HSE06@PBE gives a (112̄0) slab of CuPt-ordered GaP₀.₅As₀.₅ in R3m (thickness t = 8.0 Å) a conduction band minimum below the vacuum level of 3.87 eV.

HSE06@PBE gives an ultrathin sheet of monoclinic HfPt₂Se₆ in C2/m (1 layer thick) a conduction band minimum below the vacuum level of 4.30 eV.

PBE+D3 gives the (101) surface of LiCuS in P42/mmc (6.4 Å film) a conduction band minimum below the vacuum level of 2.33 eV.

r2SCAN gives a (010) slab of orthorhombic AsGaIn₂P₂ in Imm2 (thickness t = 12.2 Å) a conduction band minimum below the vacuum level of 3.77 eV.

HSE06@PBE predicts that the (010) surface of GaAlAsSb in Cm (6.3 Å film) has a conduction band minimum below the vacuum level of 4.28 eV.

LDA gives a (001) slab of neighborite (F₃MgNa) (thickness t = 10.7 Å) a conduction band minimum below the vacuum level of 2.64 eV.

HSEsol gives a (001) slab of rock-salt OZn in Fm3̄m (thickness t = 10.7 Å) a conduction band minimum below the vacuum level of 3.84 eV. In the lab, OZn (P63mc) shows an electron affinity of 4.3 eV.

PBEsol predicts that the (110) surface of 3C-SiC in F-43m (15.4 Å film, hydrogen-capped) has a conduction band minimum below the vacuum level of 3.50 eV.

r²SCAN+D3(BJ) gives an ultrathin sheet of monoclinic ordered InSe₀.₇₅S₀.₂₅ in C2/m (2-layer-thick film) a conduction band minimum below the vacuum level of 4.38 eV.

PBE gives a (001) slab of c-Si (21.7 Å film with H-terminated surfaces) a conduction band minimum below the vacuum level of 3.95 eV.

HSE06@PBE predicts that the (11-20) surface of Zn2SSe in P3m1 (3.9 Å film) has a conduction band minimum below the vacuum level of 2.88 eV.

r²SCAN+rVV10 predicts that the (11-20) surface of SnGe2SSe2 in P3m1 (4.0 Å film) has a conduction band minimum below the vacuum level of 3.79 eV.